{"compound": "PtKCsH2", "space_group": "R3m", "method": "r2SCAN+rVV10", "electron eff. mass (ab plane) [m0]": 0.82, "electron effective mass along the c axis [m0]": 0.65}
{"compound": "Ce5Y2O13", "space_group": "R3m", "method": "r²SCAN", "electron eff. mass (ab plane) [m0]": 7.9}